Relaxed structures from a DFT study of Au on Al's site in Al7BN8 (Cm)

They can include metastable forms and reference structures, such as a clean host or a free molecule. Learned potentials proposed many of the starting structures, and made any amorphous part.

A periodic cell (Al41AuB6N48, charge -1, net moment 1 μB), relaxed in HSE06:
96
Lattice="9.7657 0 0.0055 4.8829 -9.1373 0.0027 -0.0177 0 -10.5579" pbc="T T T"
Al 4.989 -6.062 -10.554
N 12.869 -6.072 -10.543
Al 4.856 -3.027 -10.549
N 8.016 -3.02 -10.529
Al 9.89 -3.038 -10.526
Al 5.017 -0.009 -10.539
Al 7.363 -4.534 -9.657
N 5.285 -7.609 -9.617
N 10.385 -7.586 -9.625
Al 12.287 -7.574 -9.636
Al 2.473 -4.596 -9.646
N 10.355 -4.596 -9.63
N 5.477 -4.529 -9.638
N 5.514 -1.552 -9.619
Al 2.503 -1.454 -9.643
Al 7.381 -1.544 -9.638
N 10.38 -1.489 -9.626
Au 7.495 -7.317 -9.452
Al 4.952 -4.589 -7.858
Al 9.824 -4.563 -7.853
Al 4.954 -1.524 -7.852
Al 9.847 -7.658 -7.825
Al 4.94 -7.608 -7.818
N 12.777 -7.482 -7.76
N 3.028 -4.715 -7.799
N 7.909 -4.411 -7.784
N 7.93 -1.647 -7.794
Al 9.849 -1.531 -7.848
N 3.041 -1.422 -7.779
N 7.957 -7.859 -7.491
N 5.533 -6.091 -6.978
Al 7.375 -6.107 -6.991
N 10.578 -6.097 -7.007
B 12.21 -6.107 -6.993
Al 2.499 -3.061 -6.985
N 5.707 -3.053 -7.012
B 7.344 -3.051 -7.002
N 10.424 -3.054 -6.991
N 0.82 -0.012 -6.987
N 5.558 -0.031 -6.97
Al 7.388 -0.014 -6.966
B 2.47 -0.027 -6.91
N 12.737 -6.099 -5.394
N 7.857 -3.034 -5.413
Al 4.872 -6.092 -5.269
N 8.008 -6.077 -5.251
Al 9.881 -6.094 -5.254
N 3.13 -3.061 -5.258
Al 9.755 -3.05 -5.279
Al 5.005 -3.044 -5.26
N 2.972 -0.052 -5.326
Al 4.871 -0.017 -5.262
Al 0.129 -0.01 -5.241
N 8.018 -0.004 -5.24
N 5.495 -7.59 -4.358
Al 7.38 -7.583 -4.368
N 10.376 -7.644 -4.361
Al 12.258 -7.65 -4.358
N 5.484 -4.588 -4.361
Al 7.365 -4.583 -4.398
Al 2.494 -4.546 -4.368
N 10.382 -4.545 -4.363
Al 7.379 -1.493 -4.354
Al 2.484 -1.591 -4.337
N 10.367 -1.564 -4.343
N 5.499 -1.509 -4.342
Al 4.968 -7.617 -2.577
Al 9.837 -7.603 -2.58
N 7.918 -4.641 -2.59
Al 9.836 -4.571 -2.588
Al 4.951 -4.54 -2.582
Al 4.947 -1.527 -2.562
Al 9.846 -1.508 -2.563
N 12.816 -7.739 -2.519
N 7.925 -7.471 -2.545
N 3.039 -4.437 -2.526
N 3.028 -1.677 -2.521
N 7.93 -1.383 -2.512
N 5.702 -6.07 -1.758
B 7.349 -6.022 -1.789
N 5.556 -9.128 -1.715
Al 7.402 -9.12 -1.687
N 10.618 -9.129 -1.742
B 12.231 -9.134 -1.717
N 10.44 -6.087 -1.738
Al 12.274 -6.087 -1.711
B 2.461 -3.037 -1.711
N 5.547 -3.037 -1.706
Al 7.389 -3.032 -1.696
N 10.593 -3.046 -1.728
N 7.899 -5.88 -0.361
N 12.754 -9.135 -0.13
N 2.975 -3.059 -0.119
N 3.227 -0.113 -0.055
Al 9.771 -6.086 -0.024
Al 0.016 -0.003 -0.004

A periodic cell (Al41AuB6N48, charge -2), relaxed in HSE06:
96
Lattice="9.7657 0 0.0055 4.8829 -9.1373 0.0027 -0.0177 0 -10.5579" pbc="T T T"
Al 4.849 -3.048 -10.55
Al 4.981 -6.102 -10.541
Al 9.875 -3.06 -10.528
N 8.003 -3.038 -10.53
Al 5.033 -0.001 -10.532
Al 2.459 -4.6 -9.651
Al 7.372 -4.57 -9.654
Al 7.364 -1.561 -9.65
Al 2.5 -1.443 -9.651
N 5.072 -7.666 -9.628
N 10.496 -7.616 -9.636
Al 12.417 -7.592 -9.649
N 10.344 -4.609 -9.628
N 5.477 -4.548 -9.643
N 5.498 -1.57 -9.625
N 10.378 -1.511 -9.637
Au 7.526 -7.245 -9.418
Al 9.846 -7.656 -7.871
Al 4.948 -4.595 -7.867
Al 9.811 -4.564 -7.855
Al 4.947 -1.526 -7.858
Al 9.844 -1.529 -7.861
Al 4.933 -7.614 -7.836
N 3.024 -4.711 -7.803
N 7.9 -4.38 -7.768
N 7.926 -1.632 -7.805
N 3.035 -1.426 -7.785
N 12.767 -7.467 -7.717
N 7.982 -7.863 -7.466
N 5.531 -6.095 -6.983
Al 7.38 -6.113 -7.019
N 10.566 -6.097 -7.012
B 12.198 -6.124 -6.993
Al 2.493 -3.063 -6.993
N 5.697 -3.054 -7.014
B 7.341 -3.053 -7.008
N 10.417 -3.052 -6.994
N 0.819 -0.015 -6.992
N 5.552 -0.034 -6.98
Al 7.378 -0.003 -6.969
B 2.468 -0.019 -6.921
N 12.729 -6.098 -5.383
N 7.849 -3.032 -5.417
Al 4.864 -6.098 -5.278
N 7.994 -6.075 -5.258
Al 9.866 -6.101 -5.265
N 3.117 -3.063 -5.261
Al 9.746 -3.056 -5.284
Al 4.993 -3.049 -5.266
N 2.964 -0.059 -5.32
Al 4.859 -0.017 -5.278
Al 0.122 -0.014 -5.249
N 8.01 -0.011 -5.239
Al 12.25 -7.653 -4.358
N 5.486 -7.596 -4.362
Al 7.372 -7.586 -4.378
N 10.367 -7.649 -4.368
N 5.473 -4.592 -4.365
Al 7.354 -4.584 -4.406
N 10.37 -4.552 -4.366
Al 2.482 -4.549 -4.368
Al 7.365 -1.5 -4.36
Al 2.476 -1.593 -4.336
N 10.359 -1.571 -4.349
N 5.484 -1.514 -4.349
Al 4.96 -7.628 -2.577
Al 9.828 -7.614 -2.584
N 7.917 -7.482 -2.555
Al 4.944 -4.558 -2.581
N 7.907 -4.645 -2.606
Al 9.82 -4.59 -2.585
Al 4.934 -1.539 -2.566
Al 9.835 -1.523 -2.57
N 12.809 -7.747 -2.526
N 3.03 -4.439 -2.533
N 3.018 -1.682 -2.519
N 7.918 -1.409 -2.529
N 5.698 -6.086 -1.757
B 7.346 -6.036 -1.784
N 5.717 -0.009 -1.76
Al 7.396 -9.118 -1.676
N 10.43 -6.103 -1.74
Al 12.259 -6.094 -1.716
Al 7.38 -3.051 -1.698
N 10.582 -3.06 -1.731
B 2.452 -3.044 -1.711
N 5.536 -3.05 -1.711
N 0.667 -0.008 -1.729
B 7.331 -0.029 -1.718
N 7.927 -5.865 -0.387
N 7.848 -0.055 -0.184
N 2.967 -3.055 -0.124
Al 9.771 -6.135 0.004
N 12.876 -6.04 -0.012
N 3.228 -0.086 -0.043
Al 9.749 -0.033 -0.013

A periodic cell (Al41AuB6N48, charge +1, net moment 1 μB), relaxed in HSE06 with forces of up to 0.25 eV/Å left:
96
Lattice="9.7657 0 0.0055 4.8829 -9.1373 0.0027 -0.0177 0 -10.5579" pbc="T T T"
N 7.997 -9.071 -10.491
Al 9.903 -9.103 -10.521
N 12.907 -6.071 -10.542
N 8.015 -3.012 -10.514
Al 9.904 -3.03 -10.534
Al 7.355 -4.567 -9.808
Al 2.543 -4.567 -9.656
N 10.456 -4.573 -9.696
N 5.339 -7.601 -9.621
N 10.382 -7.556 -9.617
Al 12.276 -7.55 -9.628
N 5.493 -4.511 -9.641
N 5.471 -1.52 -9.615
Al 7.344 -1.54 -9.628
N 10.339 -1.48 -9.606
Al 2.454 -1.439 -9.604
Au 7.675 -7.27 -9.438
N 8.089 -5.331 -8.302
Al 9.877 -4.74 -7.962
Al 4.896 -1.496 -7.854
Al 9.873 -7.656 -7.804
Al 4.954 -7.632 -7.807
N 12.811 -7.485 -7.772
N 3.071 -4.71 -7.789
Al 4.997 -4.589 -7.849
Al 9.817 -1.58 -7.831
N 2.993 -1.466 -7.762
N 7.869 -1.647 -7.726
N 7.954 -7.973 -7.535
N 5.545 -6.107 -6.968
N 10.652 -6.14 -6.989
B 12.244 -6.11 -6.967
N 10.332 -3.164 -7.045
Al 2.442 -3.112 -6.979
N 5.729 -2.992 -6.974
N 0.797 -0.058 -6.989
N 5.552 -0.036 -6.962
Al 12.259 -9.081 -6.933
Al 7.361 -6.282 -6.928
B 2.449 -0.108 -6.93
B 7.173 -2.609 -6.758
N 12.748 -6.09 -5.377
N 7.818 -2.967 -5.427
Al 4.869 -6.093 -5.256
N 8.021 -6.068 -5.253
Al 9.904 -6.09 -5.253
Al 9.746 -3.054 -5.3
N 3.092 -3.048 -5.252
N 2.959 -0.057 -5.342
Al 4.856 -0.009 -5.252
N 12.892 -9.12 -5.22
Al 4.954 -3.033 -5.216
Al 0.121 -0.009 -5.236
N 5.5 -7.592 -4.36
Al 7.38 -7.593 -4.369
N 10.374 -7.643 -4.36
N 5.477 -4.578 -4.367
Al 7.346 -4.572 -4.403
Al 2.483 -4.536 -4.351
N 10.367 -4.533 -4.371
Al 12.253 -7.63 -4.337
Al 2.466 -1.574 -4.32
N 10.349 -1.569 -4.35
N 5.483 -1.497 -4.324
Al 7.357 -1.431 -4.293
Al 4.953 -7.614 -2.584
Al 9.841 -7.588 -2.588
N 7.922 -7.469 -2.56
N 7.919 -4.633 -2.6
Al 9.839 -4.554 -2.596
Al 4.957 -4.53 -2.58
Al 9.841 -1.496 -2.563
N 12.805 -7.736 -2.498
N 3.044 -4.402 -2.512
N 3.025 -1.624 -2.477
Al 4.942 -1.514 -2.546
N 7.923 -1.36 -2.482
N 5.708 -6.074 -1.775
B 7.353 -6.07 -1.834
N 10.46 -6.074 -1.766
N 5.542 -9.116 -1.706
Al 7.374 -9.073 -1.679
N 10.59 -9.113 -1.72
B 12.222 -9.111 -1.699
Al 12.289 -6.065 -1.712
B 2.456 -3.002 -1.702
N 5.553 -3.026 -1.702
Al 7.392 -3.02 -1.704
N 10.594 -3.025 -1.732
N 7.929 -5.944 -0.425
N 12.736 -9.12 -0.096
Al 9.831 -6.043 -0.055
N 2.987 -2.983 -0.113
Al 5.026 -6.048 -0.017
Al 4.876 -3.006 0.003
Al 9.759 -0.005 0.001

A periodic cell (Al41AuB6N48, net moment 2 μB), relaxed in HSE06:
96
Lattice="9.7657 0 0.0055 4.8829 -9.1373 0.0027 -0.0177 0 -10.5579" pbc="T T T"
N 12.876 -6.078 -10.543
N 8.018 -3.025 -10.544
Al 9.893 -3.044 -10.533
Al 5.07 -0.007 -10.544
Al 7.366 -4.518 -9.669
N 5.302 -7.629 -9.632
N 10.367 -7.583 -9.627
Al 12.276 -7.574 -9.637
Al 2.48 -4.598 -9.643
N 10.364 -4.598 -9.637
N 5.486 -4.542 -9.644
N 5.501 -1.556 -9.629
Al 7.377 -1.557 -9.639
Al 2.478 -1.484 -9.608
N 10.37 -1.491 -9.627
Au 7.505 -7.408 -9.499
Al 4.956 -4.599 -7.862
Al 9.83 -4.575 -7.859
Al 4.954 -1.534 -7.853
Al 9.861 -7.661 -7.818
Al 4.937 -7.626 -7.818
N 12.782 -7.497 -7.775
N 3.032 -4.722 -7.797
N 7.914 -4.459 -7.809
N 7.921 -1.668 -7.797
Al 9.839 -1.546 -7.845
N 3.04 -1.426 -7.776
N 7.957 -7.87 -7.525
N 5.541 -6.107 -6.992
Al 7.378 -6.11 -6.964
N 10.586 -6.103 -7.011
B 12.215 -6.105 -6.991
Al 2.498 -3.072 -6.977
N 5.71 -3.064 -7.019
N 10.424 -3.065 -6.996
B 7.334 -3.05 -7
N 0.821 -0.024 -6.993
N 5.558 -0.04 -6.976
Al 7.388 -0.025 -6.97
B 2.465 -0.039 -6.909
N 12.74 -6.104 -5.4
N 7.857 -3.047 -5.426
Al 4.873 -6.101 -5.277
Al 9.893 -6.099 -5.255
N 3.132 -3.062 -5.253
Al 5.008 -3.054 -5.264
Al 9.758 -3.058 -5.283
N 2.972 -0.053 -5.334
Al 4.873 -0.024 -5.266
N 8.017 -6.09 -5.245
Al 0.129 -0.018 -5.244
N 8.021 -0.012 -5.247
N 10.377 -7.652 -4.366
Al 12.258 -7.657 -4.367
N 5.495 -7.597 -4.361
Al 7.377 -7.591 -4.37
N 5.487 -4.599 -4.369
Al 7.367 -4.591 -4.397
Al 2.496 -4.549 -4.368
N 10.385 -4.55 -4.365
N 5.499 -1.517 -4.35
Al 7.379 -1.5 -4.365
Al 2.485 -1.591 -4.339
N 10.369 -1.57 -4.345
Al 4.959 -7.619 -2.585
Al 9.841 -7.602 -2.59
N 7.92 -4.651 -2.586
Al 9.84 -4.572 -2.593
Al 4.953 -4.544 -2.591
Al 4.956 -1.535 -2.575
Al 9.84 -1.513 -2.571
N 12.808 -7.747 -2.521
N 7.925 -7.472 -2.543
N 3.04 -4.431 -2.521
N 3.035 -1.66 -2.502
N 7.925 -1.382 -2.519
N 10.608 -9.133 -1.75
N 5.703 -6.076 -1.766
B 7.348 -6.028 -1.797
N 5.546 -9.131 -1.716
Al 7.379 -9.107 -1.723
B 12.227 -9.135 -1.736
N 10.442 -6.09 -1.743
Al 12.275 -6.088 -1.714
B 2.458 -3.037 -1.713
N 5.548 -3.042 -1.711
Al 7.389 -3.034 -1.711
N 10.597 -3.045 -1.731
N 7.899 -5.917 -0.351
N 2.979 -3.04 -0.115
N 7.85 -0.002 -0.129
Al 5.009 -6.067 -0.011
Al 9.782 -6.079 -0.034
Al 4.879 -3.04 0.001
N 3.215 -0.1 -0.043
Al 9.752 -0.021 -0.01

A periodic cell (Al41AuB6N48, charge +2), relaxed in DD-RSH-CAM with forces of up to 0.14 eV/Å left:
96
Lattice="9.7657 0 0.0055 4.8829 -9.1373 0.0027 -0.0177 0 -10.5579" pbc="T T T"
Al 4.887 -9.135 -10.476
N 8.029 -9.114 -10.521
Al 9.972 -9.123 -10.549
N 12.923 -6.098 -10.525
N 8.022 -3.005 -10.511
Al 9.915 -3.018 -10.526
N 12.825 -9.091 -10.253
Al 7.358 -4.568 -9.815
Al 2.557 -4.563 -9.658
N 10.468 -4.573 -9.703
N 5.605 -7.561 -9.59
N 10.239 -7.533 -9.61
N 5.5 -4.514 -9.643
Al 2.474 -1.475 -9.59
N 5.485 -1.522 -9.619
N 10.386 -1.497 -9.587
Al 12.268 -7.525 -9.539
Au 7.717 -7.343 -9.48
Al 7.373 -1.546 -9.549
N 8.104 -5.378 -8.34
Al 9.895 -4.741 -7.967
Al 4.908 -1.499 -7.854
Al 9.864 -7.651 -7.754
Al 4.977 -7.621 -7.789
N 3.074 -4.697 -7.792
Al 4.996 -4.585 -7.847
Al 9.82 -1.589 -7.824
N 3.006 -1.465 -7.754
N 12.822 -7.432 -7.728
N 7.872 -1.683 -7.68
N 7.945 -7.982 -7.528
Al 12.273 -9.083 -6.957
N 5.554 -6.096 -6.963
N 10.654 -6.134 -6.987
N 10.335 -3.169 -7.037
Al 2.443 -3.111 -6.973
N 5.727 -2.996 -6.967
N 0.792 -0.06 -6.987
N 5.563 -0.033 -6.971
Al 7.363 -6.276 -6.94
B 12.26 -6.097 -6.949
B 2.445 -0.126 -6.925
B 7.173 -2.627 -6.735
N 12.752 -6.067 -5.369
N 7.815 -2.985 -5.407
Al 4.871 -6.084 -5.253
N 8.013 -6.069 -5.262
Al 9.893 -6.074 -5.258
Al 9.745 -3.053 -5.294
N 2.958 -0.052 -5.344
Al 4.854 -0.012 -5.263
N 12.883 -9.118 -5.238
N 3.081 -3.044 -5.244
Al 4.94 -3.041 -5.222
Al 0.109 -0.007 -5.237
N 5.484 -7.594 -4.355
Al 7.362 -7.589 -4.383
N 10.36 -7.634 -4.378
Al 12.234 -7.614 -4.406
N 5.472 -4.575 -4.361
Al 7.337 -4.579 -4.397
N 10.361 -4.53 -4.367
Al 2.474 -4.528 -4.345
Al 2.452 -1.571 -4.329
N 10.336 -1.559 -4.342
N 5.473 -1.501 -4.342
Al 7.343 -1.444 -4.35
Al 4.943 -7.626 -2.583
Al 9.813 -7.562 -2.617
N 7.903 -7.47 -2.568
N 7.914 -4.618 -2.592
Al 4.949 -4.527 -2.583
Al 9.837 -4.541 -2.6
Al 4.919 -1.533 -2.577
Al 9.838 -1.478 -2.556
N 12.769 -7.767 -2.549
N 3.036 -4.417 -2.504
N 3.013 -1.618 -2.48
N 7.89 -1.312 -2.524
B 12.128 -9.101 -2.068
B 7.338 -6.069 -1.854
N 10.609 -9.106 -1.785
N 5.688 -6.076 -1.778
N 10.454 -6.074 -1.773
N 5.513 -9.108 -1.663
Al 7.345 -9.077 -1.696
Al 12.28 -6.082 -1.7
B 2.452 -3.01 -1.699
N 5.547 -3.018 -1.71
Al 7.379 -2.997 -1.694
N 10.581 -3.015 -1.729
N 7.916 -5.947 -0.445
Al 9.818 -5.999 -0.083
N 3.007 -2.99 -0.124
Al 5.051 -6.047 -0.014
Al 4.893 -3.007 0.001

A periodic cell (Al41AuB6N48), relaxed in DD-RSH-CAM with forces of up to 0.17 eV/Å left:
96
Lattice="9.7657 0 0.0055 4.8829 -9.1373 0.0027 -0.0177 0 -10.5579" pbc="T T T"
Al 4.859 -3.017 -10.553
N 8.042 -9.079 -10.497
Al 9.934 -9.093 -10.511
Al 14.611 -9.126 -10.544
Al 4.981 -6.093 -10.547
N 8.015 -3.02 -10.517
Al 9.904 -3.03 -10.531
Al 7.357 -4.579 -9.814
Al 2.527 -4.558 -9.664
N 10.445 -4.571 -9.692
N 5.173 -7.627 -9.619
N 10.485 -7.567 -9.62
Al 12.394 -7.553 -9.636
N 5.495 -4.526 -9.647
N 5.473 -1.534 -9.613
Al 7.34 -1.546 -9.639
N 10.344 -1.484 -9.613
Al 2.463 -1.417 -9.612
Au 7.701 -7.248 -9.426
N 8.089 -5.309 -8.288
Al 9.876 -4.732 -7.96
Al 4.996 -4.599 -7.858
Al 4.899 -1.494 -7.856
Al 9.896 -7.658 -7.834
Al 4.938 -7.624 -7.842
N 3.07 -4.7 -7.795
Al 9.828 -1.565 -7.838
N 2.997 -1.465 -7.762
N 12.794 -7.471 -7.722
N 7.872 -1.639 -7.728
N 7.982 -7.964 -7.507
N 5.546 -6.108 -6.967
N 10.641 -6.132 -6.985
B 12.233 -6.132 -6.961
N 10.336 -3.151 -7.043
Al 2.446 -3.108 -6.984
N 5.731 -2.989 -6.973
N 0.8 -0.047 -6.983
N 5.553 -0.038 -6.959
Al 12.256 -9.073 -6.926
Al 7.363 -6.285 -6.93
B 2.455 -0.095 -6.928
B 7.176 -2.605 -6.761
N 12.746 -6.085 -5.362
N 7.819 -2.964 -5.43
Al 4.866 -6.093 -5.261
Al 9.899 -6.089 -5.255
N 3.089 -3.043 -5.253
Al 9.746 -3.046 -5.301
N 2.963 -0.051 -5.33
Al 4.857 -0.005 -5.255
N 12.889 -9.123 -5.212
N 8.016 -6.067 -5.248
Al 4.953 -3.034 -5.219
Al 0.12 -0.002 -5.237
N 5.496 -7.588 -4.352
Al 7.374 -7.59 -4.361
N 10.374 -7.639 -4.361
N 5.476 -4.577 -4.365
Al 7.342 -4.571 -4.405
Al 2.479 -4.531 -4.354
N 10.362 -4.529 -4.374
N 10.351 -1.563 -4.351
Al 12.255 -7.63 -4.333
Al 2.466 -1.569 -4.319
N 5.479 -1.499 -4.326
Al 7.354 -1.435 -4.294
Al 4.957 -7.615 -2.569
Al 9.84 -7.588 -2.587
N 7.923 -7.472 -2.561
N 7.919 -4.62 -2.607
Al 9.836 -4.555 -2.595
Al 4.958 -4.536 -2.574
Al 9.845 -1.493 -2.561
N 12.807 -7.733 -2.501
N 3.044 -4.402 -2.525
N 3.024 -1.623 -2.481
Al 4.938 -1.517 -2.546
N 7.925 -1.374 -2.496
N 5.711 -6.073 -1.762
B 7.356 -6.071 -1.822
N 10.456 -6.074 -1.775
N 5.547 -9.121 -1.703
Al 7.38 -9.069 -1.657
N 10.587 -9.118 -1.731
B 12.216 -9.126 -1.69
Al 12.28 -6.061 -1.716
B 2.458 -3 -1.701
N 5.551 -3.028 -1.703
Al 7.39 -3.019 -1.703
N 10.592 -3.025 -1.732
N 7.962 -5.923 -0.436
N 2.989 -2.977 -0.116
N 7.843 -0.023 -0.134
Al 9.857 -6.074 -0.041
N 12.898 -6.026 -0.01

A periodic cell (Al41AuB6N48, charge -1, net moment 1 μB), relaxed in DD-RSH-CAM with forces of up to 0.13 eV/Å left:
96
Lattice="9.7657 0 0.0055 4.8829 -9.1373 0.0027 -0.0177 0 -10.5579" pbc="T T T"
Al 4.985 -6.06 -10.553
Al 4.857 -3.026 -10.55
N 12.865 -6.074 -10.543
N 8.014 -3.016 -10.53
Al 9.889 -3.038 -10.526
Al 5.013 -0.012 -10.539
Al 7.362 -4.528 -9.662
N 5.274 -7.609 -9.617
N 10.376 -7.585 -9.625
Al 12.278 -7.574 -9.638
Al 2.472 -4.597 -9.648
N 10.355 -4.594 -9.631
N 5.477 -4.529 -9.639
N 5.515 -1.552 -9.618
Al 2.503 -1.459 -9.647
Al 7.38 -1.544 -9.639
N 10.38 -1.49 -9.627
Au 7.494 -7.331 -9.458
Al 4.954 -4.59 -7.859
Al 9.826 -4.562 -7.853
Al 4.955 -1.524 -7.852
Al 9.847 -7.658 -7.821
Al 4.937 -7.607 -7.817
N 12.775 -7.484 -7.762
N 3.029 -4.711 -7.801
N 7.91 -4.418 -7.787
N 7.932 -1.645 -7.796
Al 9.851 -1.531 -7.849
N 3.042 -1.421 -7.78
N 7.96 -7.849 -7.485
N 5.533 -6.092 -6.978
Al 7.374 -6.108 -6.979
N 10.577 -6.097 -7.005
B 12.21 -6.106 -6.992
Al 2.499 -3.059 -6.985
N 5.706 -3.054 -7.011
B 7.344 -3.054 -7.001
N 10.425 -3.053 -6.992
N 0.819 -0.009 -6.986
N 5.559 -0.031 -6.971
Al 7.387 -0.015 -6.964
B 2.472 -0.019 -6.909
N 12.741 -6.099 -5.391
N 7.861 -3.036 -5.411
Al 4.874 -6.091 -5.268
Al 9.88 -6.093 -5.252
N 3.129 -3.061 -5.26
Al 9.758 -3.05 -5.28
Al 5.005 -3.045 -5.26
N 2.975 -0.051 -5.322
Al 4.872 -0.017 -5.262
N 8.008 -6.076 -5.244
Al 0.128 -0.009 -5.24
N 8.018 -0.003 -5.24
Al 12.257 -7.65 -4.359
N 5.496 -7.59 -4.357
Al 7.38 -7.583 -4.364
N 10.376 -7.643 -4.361
N 5.486 -4.587 -4.361
Al 7.365 -4.582 -4.394
Al 2.493 -4.545 -4.37
N 10.383 -4.545 -4.363
Al 7.378 -1.492 -4.357
Al 2.484 -1.592 -4.341
N 10.367 -1.563 -4.345
N 5.499 -1.51 -4.343
Al 4.97 -7.617 -2.576
Al 9.839 -7.602 -2.58
N 7.919 -4.637 -2.589
Al 9.837 -4.571 -2.589
Al 4.953 -4.539 -2.583
Al 4.947 -1.529 -2.564
Al 9.848 -1.507 -2.565
N 12.817 -7.736 -2.521
N 7.927 -7.473 -2.541
N 3.04 -4.442 -2.528
N 3.029 -1.678 -2.529
N 7.931 -1.385 -2.516
N 5.701 -6.069 -1.756
B 7.351 -6.019 -1.779
N 5.556 -9.129 -1.716
Al 7.402 -9.125 -1.687
N 10.617 -9.13 -1.741
B 12.23 -9.134 -1.718
N 10.441 -6.087 -1.739
Al 12.273 -6.087 -1.711
B 2.461 -3.038 -1.712
N 5.548 -3.037 -1.706
Al 7.389 -3.03 -1.696
N 10.592 -3.046 -1.727
N 7.903 -5.872 -0.354
N 12.755 -9.134 -0.128
N 2.978 -3.064 -0.119
N 3.231 -0.133 -0.065
Al 9.771 -6.081 -0.027
Al 0.014 -0.006 -0.007

A periodic cell (Al41AuB6N48, charge -2), relaxed in DD-RSH-CAM with forces of up to 0.13 eV/Å left:
96
Lattice="9.7657 0 0.0055 4.8829 -9.1373 0.0027 -0.0177 0 -10.5579" pbc="T T T"
Al 4.85 -3.047 -10.552
Al 4.971 -6.103 -10.54
Al 9.874 -3.057 -10.528
N 8.002 -3.034 -10.532
Al 5.031 -0.004 -10.533
Al 12.409 -7.591 -9.651
Al 2.457 -4.6 -9.654
Al 7.369 -4.563 -9.661
Al 7.363 -1.56 -9.652
Al 2.499 -1.447 -9.654
N 5.058 -7.664 -9.628
N 10.485 -7.614 -9.635
N 5.476 -4.55 -9.644
N 10.344 -4.606 -9.628
N 5.5 -1.571 -9.624
N 10.377 -1.51 -9.638
Au 7.521 -7.259 -9.423
Al 9.848 -7.659 -7.865
Al 4.949 -4.598 -7.868
Al 9.813 -4.563 -7.856
Al 4.949 -1.527 -7.858
Al 9.847 -1.528 -7.861
Al 4.927 -7.613 -7.839
N 3.025 -4.708 -7.805
N 7.9 -4.389 -7.772
N 7.928 -1.631 -7.807
N 3.037 -1.425 -7.786
N 12.763 -7.47 -7.717
N 7.989 -7.853 -7.457
N 5.531 -6.097 -6.984
Al 7.379 -6.116 -7.006
N 10.564 -6.096 -7.009
B 12.197 -6.125 -6.991
Al 2.493 -3.061 -6.993
N 5.696 -3.057 -7.014
B 7.342 -3.058 -7.008
N 10.418 -3.052 -6.996
N 0.819 -0.012 -6.991
N 5.553 -0.037 -6.979
Al 7.377 -0.006 -6.967
B 2.471 -0.011 -6.919
N 12.732 -6.098 -5.38
N 7.852 -3.034 -5.416
Al 4.866 -6.098 -5.278
N 7.994 -6.074 -5.251
Al 9.865 -6.101 -5.263
N 3.117 -3.064 -5.262
Al 4.993 -3.05 -5.266
Al 9.749 -3.055 -5.285
N 2.967 -0.057 -5.316
Al 4.861 -0.018 -5.277
Al 0.122 -0.013 -5.249
N 8.01 -0.011 -5.239
Al 12.25 -7.654 -4.359
N 5.487 -7.596 -4.361
Al 7.372 -7.585 -4.372
N 10.368 -7.649 -4.368
N 5.475 -4.592 -4.365
Al 7.355 -4.584 -4.403
N 10.371 -4.551 -4.367
Al 2.482 -4.548 -4.37
N 10.36 -1.569 -4.35
N 5.486 -1.516 -4.35
Al 7.365 -1.5 -4.363
Al 2.475 -1.594 -4.34
Al 4.963 -7.628 -2.576
Al 9.83 -7.613 -2.585
N 7.919 -7.484 -2.551
Al 4.946 -4.557 -2.581
N 7.909 -4.64 -2.605
Al 9.821 -4.589 -2.587
Al 4.935 -1.54 -2.567
Al 9.837 -1.521 -2.571
N 12.811 -7.744 -2.527
N 3.032 -4.443 -2.537
N 3.019 -1.683 -2.526
N 7.92 -1.41 -2.533
N 5.698 -6.085 -1.753
B 7.349 -6.033 -1.774
N 5.716 -0.009 -1.76
Al 7.395 -9.123 -1.676
N 10.431 -6.102 -1.743
Al 12.258 -6.093 -1.718
N 10.581 -3.059 -1.731
B 2.452 -3.044 -1.713
N 5.537 -3.049 -1.711
Al 7.38 -3.049 -1.699
N 0.667 -0.008 -1.728
B 7.33 -0.03 -1.717
N 7.934 -5.855 -0.381
N 7.846 -0.054 -0.182
N 2.97 -3.06 -0.124
N 3.233 -0.106 -0.053
Al 9.773 -6.129 -0.002
N 12.868 -6.041 -0.013
Al 9.746 -0.029 -0.012
